First-principles data

According to r2SCAN meta-GGA, ScTiRh2(211) surface (space group Fm-3m) has a surface energy σ of 1.82 J m⁻².
According to r2SCAN meta-GGA, TaVSi(001) surface (space group P4/nmm) has a surface energy σ of 2.81 J m⁻².